MACE-MPA-0 (machine-learned potential) predicts that triclinic Sn$_3$ZrHf$_2$N$_8$ [P1, #1] has a modulus of rigidity (Hill average) of 21.75 GPa, a Young's modulus (Voigt–Reuss–Hill average) of 59.52 GPa, a ν$_H$ of 0.368, a longitudinal wave velocity of the polycrystalline aggregate of 3.859 km s⁻¹, a shear sound speed (polycrystalline) of 1.763 km s⁻¹ and a Debye characteristic temperature from elastic data of 237.1 K.

MACE-MPA-0 (machine-learned potential) predicts that tetragonal TaAlCa$_2$O$_6$ [P4/mmm, #123] has a modulus of rigidity (Hill average) of 97.10 GPa, a Young's modulus (Voigt–Reuss–Hill average) of 247.0 GPa, an elastic stiffness c11 of 369.2 GPa, an elastic stiffness c12 of 98.43 GPa, an elastic stiffness c13 of 102.9 GPa and an elastic stiffness c33 of 286.1 GPa.

GFN1-xTB (tight binding) gives orthorhombic ordered GaP$_{0.25}$As$_{0.75}$ [Amm2, #38] a modulus of rigidity (Hill average) of 30.28 GPa, a Young's modulus (Voigt–Reuss–Hill average) of 77.76 GPa, a ν$_H$ of 0.284, an empirically predicted hardness H$_V$ of 4.572 GPa, a longitudinal wave velocity of the polycrystalline aggregate of 4.622 km s⁻¹ and a shear sound speed (polycrystalline) of 2.538 km s⁻¹.

Stillinger-Weber (force field) gives Cd7Se2Te5 [R3m] a modulus of rigidity (Hill average) of 22.29 GPa, a Young's modulus (Voigt–Reuss–Hill average) of 57.49 GPa, an elastic stiffness c11 of 77.45 GPa, an elastic stiffness c12 of 30.96 GPa, an elastic stiffness c13 of 28.03 GPa and an elastic stiffness c33 of 80.66 GPa.

SevenNet-0 (machine-learned potential) predicts that CuAu-ordered InGaP2 [P-4m2] has a modulus of rigidity (Hill average) of 28.07 GPa, a Young's modulus (Voigt–Reuss–Hill average) of 73.69 GPa, an elastic stiffness c11 of 104.9 GPa, an elastic stiffness c12 of 40.79 GPa, an elastic stiffness c13 of 49.90 GPa and an elastic stiffness c33 of 99.65 GPa.

PET-MAD-S 1.6 (machine-learned potential) predicts that Pb3PtS8 [R-3m] has a modulus of rigidity (Hill average) of 21.36 GPa, a Young's modulus (Voigt–Reuss–Hill average) of 53.98 GPa, an elastic stiffness c11 of 61.71 GPa, an elastic stiffness c12 of 20.49 GPa, an elastic stiffness c13 of 22.14 GPa and an elastic stiffness c33 of 96.20 GPa.

PET-MAD-S 1.6 (machine-learned potential) gives BaPt2 [Fd-3m] a modulus of rigidity (Hill average) of 39.80 GPa, a Young's modulus (Voigt–Reuss–Hill average) of 106.6 GPa, an elastic stiffness c11 of 148.9 GPa, an elastic stiffness c12 of 91.59 GPa, an elastic stiffness c44 of 49.61 GPa and a ν$_H$ of 0.340.

PET-OMat-S (machine-learned potential) predicts that trigonal TiSi$_4$C$_5$ [P3m1, #156] has a modulus of rigidity (Hill average) of 107.7 GPa, a Young's modulus (Voigt–Reuss–Hill average) of 272.1 GPa, an elastic stiffness c11 of 408.1 GPa, an elastic stiffness c12 of 100.7 GPa, an elastic stiffness c13 of 63.39 GPa and an elastic stiffness c33 of 451.1 GPa.